Simulation summary

crystal & symmetry & case & functional & remark & E_surf [J/m2] \\
\hline
Cr₂Nb₂CN (110) & P4mm & 8.6 Å thin film & DFT-PBEsol & doubtful & 2.16 \\